Simulation summary

1. tetragonal HfTa4Si3 (hafnium tantalum silicide) [I4/mcm], (1 0 1) surface, d_slab = 4.5 Å: DFT (r2SCAN) density of states within about 0.2 eV of the Fermi level 0.576 states/eV per atom
2. hexagonal intermetallic LaAg3Al2 [P6/mmm], substitutional Pb impurity at the Al site (PbAl), 1-in-12 replacement: r2SCAN-L density of states within about 0.4 eV of the Fermi level 0.597 states/eV per atom
3. Ti6C5O [C2/m], neutral C vacancy (site 3 of 3), 36-atom cell: hybrid DFT (HSE06) density of states within about 0.4 eV of the Fermi level 0.201 states/eV per atom
4. CoIn2 [Fddd], (010) surface, 4.7 Å film: DFT (PBEsol) mean distance to the nearest neighbour 2.489 Å, distance between the film's outermost nuclei 3.603 Å, shortest distance between two atoms 2.242 Å